Simulation summary

Ru₆Li₂NaO₁₂ [P6̄] / r²SCAN / closest Ru–O contact distance 1.95 Å / closest Li–O contact distance 2.14 Å / closest Na–O contact distance 2.52 Å
C27H41NO8S [P1] / r2SCAN+rVV10 / closest H–N contact distance 1.02 Å / closest C–H contact distance 1.08 Å / closest C–O contact distance 1.21 Å / shortest C–C distance 1.34 Å / closest O–S contact distance 1.49 Å